Task: estimate the RPBE//r2SCAN+rVV10 result for the reaction O-Zr(C5H5)(NMe2)2* + H → O-Zr(C5H5)(NMe2)* + HNMe2 (ligand's removal by a hydrogen atom; following O-H* + ZrCp(NMe2)3 → O-Zr(C5H5)(NMe2)2* + HNMe2; the grafted Zr is bonded to one O of the surface) on α-cristobalite SiO2(101) with 4.9 single silanols per nm² (1.63 nm² cell) (remark: not checked against measurements; the surface has already gained unpaired spins).
Answer: activation energy from the adsorbed state 0.05 eV

Q: What does HSE06-D3(BJ)//r2SCAN+rVV10 give for the etch step (*Si)3Si• + SF6(g) → (*Si)3SiF + SF5(g) (the dangling bond taking F from SF6) on Si(111) surface with each topmost Si atom bonded to one H atom (1.15 nm² cell) (remark: this method missed its lab check on barriers; semilocal DFT tends to lower or remove radicals' barriers)?
A: The activation energy from the adsorbed state is 0.52 eV, the transition state energy ETS referenced to the free reactants is 0.33 eV, the backward activation energy Ea,b (adsorbed products as reference) is 1.93 eV and the largest forward energy span between any two states of the reaction profile, including desorption is 0.52 eV.